Simulation summary

tetragonal Ti3Mn2 [I4/mmm, No. 139] by r2SCAN => net magnetic moment 0.07 μB/atom
trigonal Li6TmIr2 [P-3m1, No. 164] by PBE (remark: 4f moments left out) => net magnetic moment 0.00 μB/atom
hexagonal Ir2TiSi [P63/mmc, No. 194] by r2SCAN => net magnetic moment 0.00 μB/atom
monoclinic Na2Mn2As2O7(AsO4) [C2, No. 5] by r2SCAN+U (remark: the magnetic order is undecided) => net magnetic moment 0.50 μB/atom
tetragonal BaCoAl4Si2 [P4/mmm, No. 123] by r2SCAN => net magnetic moment 0.00 μB/atom
tetragonal Rb2NiO2 [I4/mmm, No. 139] by r2SCAN => net magnetic moment 0.00 μB/atom
tetragonal RbMn2Cl6 [I-4m2, No. 119] by r2SCAN+U => net magnetic moment 1.00 μB/atom
monoclinic Rb4Cu2Fe4O9 [C2, No. 5] by r2SCAN => net magnetic moment 0.00 μB/atom
tetragonal LaIr3PtBe4 [P4/nmm, No. 129] by r2SCAN => net magnetic moment 0.00 μB/atom
PbLu2Se4 [I41/amd] by HSE06+D3 => net magnetic moment 0.00 μB/atom
triclinic Na3SrMnO5 [P1, No. 1] by r2SCAN => net magnetic moment 0.00 μB/atom
SrCo2H6 [Fd-3m] by r2SCAN => net magnetic moment 0.22 μB/atom
Sn2C3Cl4 [P-3m1] by r2SCAN+rVV10 => net magnetic moment 0.00 μB/atom
tetragonal YPtBr [P4/nmm, No. 129] by r2SCAN+rVV10 => net magnetic moment 0.00 μB/atom
triclinic TiBAsO6 [P-1, No. 2] by HSE06 => net magnetic moment 0.00 μB/atom
Rb2HgSe2 [Ibam] by PBE => net magnetic moment 0.00 μB/atom
Tl3TaSe4 [I-43m] by vdW-DF-cx => net magnetic moment 0.00 μB/atom
tetragonal Y2Hf3Os2Ir3 [P4/mmm, No. 123] by PBE => net magnetic moment 0.00 μB/atom
tetragonal CoNi2Be7 [P4/mmm, No. 123] by r2SCAN (remark: the magnetic order is undecided) => net magnetic moment 0.00 μB/atom
orthorhombic Rb4MgHgTe4 [I222, No. 23] by PBE => net magnetic moment 0.00 μB/atom
trigonal CsHg2I5 [P321, No. 150] by r2SCAN+rVV10 => net magnetic moment 0.00 μB/atom
G-phase Zr6Ni16Si7 by r2SCAN => net magnetic moment 0.00 μB/atom
rhombohedral LaVF6 [R-3, No. 148] by r2SCAN+rVV10 (remark: the magnetic order is undecided) => net magnetic moment 0.25 μB/atom
orthorhombic Cs4LiNi3O8 [Amm2, No. 38] by r2SCAN (remark: the magnetic order is undecided) => net magnetic moment 0.00 μB/atom